Calculated properties

PuRu (space group No. 221), uniaxial [110] strain of +2.4%, laterally clamped
functional: DFT (r2SCAN)
remark: doubtful
net magnetic moment: 2.1 μB per atom

Cs2MnF6 (space group No. 164), +2% (0001) biaxial strain
functional: DFT (LDA)
net magnetic moment: 0.3 μB per atom